Computed values

PBEsol on HSE06 geometries gives the H_i-Ta_Hf associate in m-HfO2 (charge +1, spin 1/2, about C1 symmetry, nucleus: Hf with 7 O at 2.04 to 2.24 Å, 3.53 Å from the atom with the most spin) (remark: this charge is never the stable one) a net spin on the atom (in its Voronoi cell) of 0.009 electrons.
HSE06 predicts that Mo on Si's site in 3C-SiC [F-43m] (3C polytype, charge 0, spin 1, about Td symmetry, nucleus: Si with 4 C at 1.89 Å, 4.36 Å from the atom with the most spin, mean of 6 alike) has a net spin on the atom (in its Voronoi cell) of 0.000 electrons.